{"formula": "TiNb2TaN4", "sg": "P3m1, No. 156", "case": "lattice parameters set to TaNb2VN4 values", "xc": "PBEsol", "phonon resistivity ρ_ph perpendicular to c at T = 300 K [μΩ·cm]": 22.68, "phonon resistivity ρ_ph parallel to c at T = 300 K [μΩ·cm]": 113.1, "electron-phonon mass enhancement parameter λ": 0.237, "electronic MFP λ_e (T = 300 K) [nm]": 8.997}
{"formula": "NaCsTa2S4", "sg": "P-3m1", "xc": "PBEsol", "bulk modulus [GPa]": 82}
{"formula": "In2Ga4NP4As", "sg": "P1", "case": "+1% biaxial strain in the (100) plane", "xc": "PET-OMAD-S+D3(BJ) (machine-learned potential)", "frequency of the lowest Γ-point optical mode (negative values denote imaginary frequencies) [1/cm]": 61.47}
{"formula": "Si2CN4", "sg": "Aea2", "case": "-0.5% biaxial strain in the (001) plane", "xc": "r2SCAN+D4", "volume per atom [Å³ per atom]": 13}